formula & theory & isochoric specific heat capacity (298 K) [J g⁻¹ K⁻¹] \\
\hline
novgorodovaite (Ca2(C2O4)Cl2·2H2O) & DFT-r2SCAN & 0.889 \\